Calculated properties

gaseous W(nPr)Cl5 by PBE0-D3(BJ) → interatomic distance between the central tungsten atom and the carbon atom of the ligand 2.174 Å, shortest W–Cl bond distance between the central atom and a ligand 2.270 Å, longest W–Cl coordination distance at the W center 2.372 Å, IAO atomic charge at the W center 1.30 e, QTAIM charge on the central W 2.39 e
Mo(321) with adsorbed HBr by rev-vdW-DF2 (remark: this method missed its lab check on binding energies) → Gibbs adsorption energy within the harmonic approximation at 200 °C and 10 Pa 0.46 eV, Gibbs adsorption energy within the harmonic approximation at 300 °C and 10 Pa 0.67 eV, Gibbs adsorption energy within the harmonic approximation at 400 °C and 10 Pa 0.88 eV
non-crystalline Si3N4 with 4.3 surface NH2 and 4.3 surface NH per square nanometer, reaction N-H* + Mo(NMe2)4 → N-Mo(NMe2)3* + HNMe2 (Mo(NMe2)4 = tetrakis(dimethylamido)molybdenum) at a full inhibitor layer of acetic acid (bound by AcOH + NH2* → C2H3O2* + NH3; 4.3 per nm²), less one molecule per cell,, A = 1.16 nm², P = 10 Pa by transition-state theory on r2SCAN+rVV10 (remark: not checked against measurements; its edge-sharing tetrahedra may be unusually reactive; its electronic state is in doubt; one patch of a glass that a learned potential made; the slab has a lower form; with estimated vibrations) → base-10 logarithm of the per-site net rate in s⁻¹ at 150 °C, assuming no competing reactions -15.2, base-10 logarithm of the per-site net rate in s⁻¹ at 250 °C, assuming no competing reactions -13.3, base-10 logarithm of the per-site net rate in s⁻¹ at 350 °C, assuming no competing reactions -11.9
Ta in fcc Cu (at the Σ3 (111)[1-10] coherent twin STGB), substitutional solute on the Cu site, 1.51 atoms nm⁻² by PBEsol + Landauer transport (remark: the same calculation in r2SCAN missed its lab check on pure metals' clean boundaries; the solute hardly binds there; the solute's site lies off the boundary plane; may not be converged) → impurity-induced excess boundary resistance (resistance × area) 0.375 fΩ m², AR 0.401 fΩ m², average reflection probability R 30.9 %, area-normalized Landauer conductance 0.7704 ×10¹⁵ S/m²
reaction Ru(tmm)(CO)3* + O* → Ru(tmm)(CO)2* + CO2* on Ru(0001) precovered with 10.1 O per nm², 1.59 nm² cell, tmm: trimethylenemethane by optB88-vdW//rev-vdW-DF2 (remark: the same calculation in rev-vdW-DF2 missed its lab check on clean surfaces' barriers; the barrier may be far too high, as the path may not begin at the reactant's lowest pose; the barrier may be too low, as DFT didn't follow the whole path; DFT didn't follow the whole path) → activation energy relative to the separately adsorbed reactants 1.74 eV
Fd-3m Ge_(1−x)In_x with x = 0.463% (2.0×10²⁰ substitutional In atoms per cm³), periodically repeated neutral dopants, lattice constants fixed at the undoped r2SCAN values, no SOC, L-point conduction band edge by TASK on r2SCAN geometries (remark: not checked against measurements) → shift with doping of the lowest-lying state of the split conduction band minimum (CBM) 0.011 eV, unfolding weight of the lowest-energy CBM sublevel 74 %, ΔE_C on doping, 2nd-lowest sublevel of the split edge 0.056 eV, spectral weight (split conduction band edge, 2nd-lowest level) 24 %
ion-pair production in the gas phase (e + W(CO)2(PH3) → CO⁺ + W(CO)(PH3)⁻ + e) by B2GP-PLYP-D3(BJ)//ωB97X-D3(BJ) (remark: not checked against measurements) → E_th (thermochemical, 0 K) 15.82 eV
SiH2/a-SiO2 with 4.1 surface OH groups per nm², undissociated, 0.69 molecules/nm² by rev-vdW-DF2//r2SCAN+rVV10 (remark: the same calculation in r2SCAN+rVV10 missed its lab check; one small patch, and a learned potential made the glass; the surface is metastable, as it has a lower form; at best metastable, as a reacted form is lower in r2SCAN+rVV10) → adsorption energy, defined as E(adsorbate/surface) − E(surface) − E(free adsorbate) -1.18 eV
TiAl [P4/mmm], cleavage along the (001) plane, L1_0 phase, Ti/Al terminations, interlayer spacing of 2.03 Å at the cleavage plane by r²SCAN (remark: r2SCAN probably overstates the clean faces' magnetism) → traction at a rigid opening displacement of 0.15 Å 9.66 GPa, traction at a rigid opening displacement of 0.3 Å 16.3 GPa, traction at a rigid opening displacement of 0.45 Å 20.9 GPa, traction at a rigid opening displacement of 0.6 Å 23.8 GPa, traction at a rigid opening displacement of 0.8 Å 25.1 GPa, traction at a rigid opening displacement of 1.05 Å 23.8 GPa
amorphous indium gallium zinc oxide with an atomic ratio of In:Ga:Zn = 1:3:2, O atom (bonded to 1 In, 1 Ga and 2 Zn; 2.52 Å from the defect) at an O vacancy holding one H (charge -1; as H on metal; the missing O was bonded to 1 In and 2 Ga; nearest metals Ga at 1.5 Å, Ga at 1.7 Å, In at 2.7 Å, Zn at 3.1 Å and In at 3.5 Å) by HSE06 on r2SCAN geometries (remark: such values missed their lab check; a learned potential made the glass; metals trap two of the electrons, and in HSE06 such forms are almost never as stable as charge +1; the sign means little, as η is near 1) → ¹⁷O quadrupolar coupling constant C_Q 2.66 MHz
Al(NMe2)3 adsorbed on fluorinated monoclinic HfO2(-111), with 18.3 F per nm², coverage 0.76 per nm², intact by RPBE-D3//r2SCAN+rVV10 (remark: not checked against measurements; counts from the monomer, though the vapour can be largely dimers; the surface is metastable, as it has a lower form; a bond of the surface opens) → adsorption energy, defined as E(adsorbate/surface) − E(surface) − E(free adsorbate) -1.36 eV
protolytic elimination of HCl from SiHCl3 + H2O2 to form SiHCl2OOH in the gas phase by CCSD(T)//ωB97X-D3(BJ) → ΔH_rxn at 298 K -8.1 kJ/mol
second transition state in the aqueous cleavage of the In-P bond of In(OH)2(H2O)-PH2 (a cluster model of InP) by acetic acid, 3 further explicit waters, etchant at 1 mol/L, a path on which the metal first binds the new group; at this point: 3 H transfers by ωB97M-V/SMD//B3LYP-D4 → In(central)–P(leaving) Wiberg index 0.75, central In atomic charge (IAO) 1.39 e, partial charge on the leaving phosphorus from intrinsic atomic orbital analysis -0.02 e
surface reaction CH2C(CH2)NC_ads → CH2CCH2_ads + CN_ads at the Ni/Si-terminated (111) surface of NiSi by r2SCAN+rVV10//rev-vdW-DF2 (remark: not checked against measurements) → reaction energy for separately adsorbed reactants and products -0.25 eV
Pt (111), bare, reaction SiMe3(NMe2) → C5H14NSi* + H* (by C-H scission; SiMe3(NMe2) = (dimethylamino)trimethylsilane), surface cell area 1.07 nm² by r2SCAN+rVV10 (remark: not checked against measurements; its electronic state is in doubt) → adsorbed-product state energy with respect to the isolated reactants -1.91 eV
Si-Si scission by OH⁻(aq) (Si model cluster: Si(OH)3-SiH2OH), associative pathway, 3 additional explicit waters, etchant concentration 1 mol/L by ωB97M-V/SMD//B3LYP-D4 (remark: this method missed its lab check) → free energy of the product complex with respect to the isolated reactants at 25 °C -157.3 kJ/mol